Simulation summary

r2SCAN meta-GGA predicts that Ta at the Σ7 (321)[-111] symmetric tilt grain boundary in bcc Mo (one solute atom per 0.93 nm²) (remark: this method missed its lab check) has a segregation energy at the most stable site, relative to a substitutional site in bulk Mo (negative = favorable segregation) of -0.16 eV.